DFT results

Crystal & Symmetry & System & Theory & Remark & Result \\
\hline
monoclinic NaAlW2O8 & P2/c & - & r2SCAN+U & - & mass density 6.71 g cm⁻³; E_compound − E_competing phases -8 meV/atom \\
BiSb3Se6 & P21/m & - & r2SCAN+rVV10 & - & volume 28.4 Å³ per atom \\
orthorhombic Rh4ZnAl3 & Pmmm & - & DFT (r2SCAN) & - & mass density 8.78 g cm⁻³; E_compound − E_competing phases 1 meV/atom; E_coh 5.29 eV per atom; density of states at the Fermi energy 0.18 per eV per atom \\
orthorhombic ZrFe10Si2 & Immm & (100)-oriented surface & RPBE & - & DFT-RPBE adsorption energy E_ads of O -1.596 eV \\
tetragonal ScZr3Sb2 & P4/nmm & - & DFT (r2SCAN) & - & volume 22.8 Å³ per atom \\
tetragonal Mg4VO5 & I4/m & - & r2SCAN+rVV10 & - & formation energy -2.86 eV per atom \\
orthorhombic Sc3Zr2In3 & Immm & - & DFT (r2SCAN) & - & formation energy -0.43 eV per atom \\
hexagonal CeOs3B2 & P6/mmm & - & RPBE & −1.00 eV and −1.24 eV on other faces & DFT-RPBE adsorption energy E_ads of N -1.66 eV \\
monoclinic AgGaSeS & Cc & - & r2SCAN+rVV10 & - & magnetic moment per atom 0.00 μB per atom \\
rhombohedral SnSb3 & R-3m & - & r2SCAN+rVV10 & - & Wulff shape elongation 1; equilibrium crystal shape (ECS) flatness 1.214; area fraction of the dominant facet family in the Wulff shape 44 %; area-averaged γ of the equilibrium crystal shape (ECS) 0.45 J/m²; ΔEf (5 nm particle) 0.106 eV per atom; particle sphericity from the Wulff construction 0.92 \\
tetragonal YCu9Sn2 & P4/mbm & - & DFT (r2SCAN) & - & formation energy -0.15 eV per atom \\
Ba2Ru3O8 & C2/m & - & hybrid DFT (HSE06) & - & calculated smallest direct gap 1.95 eV \\
monoclinic ScZn11Al & C2/m & - & DFT (r2SCAN) & - & magnetic moment per atom 0.00 μB per atom \\
tetragonal VIr2 & I41/amd & (114)-oriented surface & DFT (r2SCAN) & - & surface energy per unit area 2.80 J/m² \\
monoclinic PdV2O6 & C2/c & (021)-oriented surface & DFT (r2SCAN) & - & surface energy per unit area 0.42 J/m² \\
cubic ordered Sr0.25Ca0.75O & Pm-3m & - & TDDFT on the F centre (PBE0, in an embedded cluster) & - & average TD-DFT excitation energy of the F-center absorption band 3.65 eV; F-centre excitation energy (lowest band component, TD-DFT) 3.65 eV; F-band splitting from TDDFT 0.00 eV \\
monoclinic Cu2ZnSiSe3S & Cm & - & hybrid DFT (HSE06) & - & formation energy of the most stable exchange antisite pair 0.20 eV \\
tetragonal Pd3Pt2 & I4/mmm & - & DFT-PBEsol & - & volume 14.7 Å³ per atom \\
HfPdGe & Pnma & (112) surface & DFT (r2SCAN) & - & work function 4.46 eV \\
Zr4N3 & C2/m & - & DFT (r2SCAN) & - & mass density 6.97 g cm⁻³; E_coh 7.01 eV per atom; density of states at the Fermi energy 0.359 per eV per atom \\
cubic ordered AlSb0.25As0.75 & P-43m & S substitutional on As (S_As) & a hydrogen-like model (on r2SCAN+rVV10's band mass) & a hydrogen-like estimate & donor level below the CBM (HSE06) 0.03 eV; deepest defect transition level measured from the nearer of the VBM and CBM (HSE06) 0.03 eV \\
monoclinic TaMoO5 & C2/c & - & r2SCAN+U & the magnetic order is undecided & magnetic moment per atom 0.14 μB per atom \\
scheelite-type CaZnF4 & - & - & r2SCAN+U, scaled to measurement & - & r2SCAN+U-derived photon energy of Mn(II) emission 2.14 eV \\
chalcopyrite-type ZnSiP2 & - & - & the study of doping limits (r2SCAN, against HSE06's band edges) & - & n-type doping limit below the CBM -0.05 eV; p-type Fermi level limit above Ev -0.07 eV \\
hexagonal Ca6GaN5 & P63/mcm & neutral N vacancy (V_N), in the nitrogen-rich limit & DFT (r2SCAN) & - & formation energy E_f 1.67 eV \\
orthorhombic SrPt3O6 & Cmmm & ion: Cu, by: interstitial, directions: 1 & r2SCAN (on a learned potential's structures, which DFT didn't relax again where its forces were small, with any size correction from that potential's own relaxations) & - & diffusion barrier of interstitial copper along the most favourable path 1.014 eV \\
tetragonal Zr2AlSi2 & P4/mbm & slab: large & RPBE & −1.53 eV on another face & DFT-RPBE adsorption energy E_ads of O -1.94 eV \\
cubic UV2Al20 & Fd-3m & - & DFT (r2SCAN) & the magnetic order is undecided & magnetic moment per atom 0.00 μB per atom \\
tetragonal Sc2TiCo5B2 & P4/mbm & - & DFT (r2SCAN) & - & maximum on-site magnetic moment 0.70 Bohr magnetons; magnetization 0.02 T; magnitude of the spin polarisation P at the Fermi energy 1 % \\
tetragonal Ce2Ni2In & P4/mbm & - & DFT (r2SCAN) & - & calculated electronic band gap 0.00 eV \\
SrInAlTe4 & I222 & (010) surface, slab: large & the study of adsorption in HSE06+D4 (starting from r2SCAN's structures) & - & E_ads(H) from HSE06+D4 1.21 eV \\
HgCd4Se4S & Imm2 & - & r2SCAN+rVV10 & - & volume 27.8 Å³ per atom \\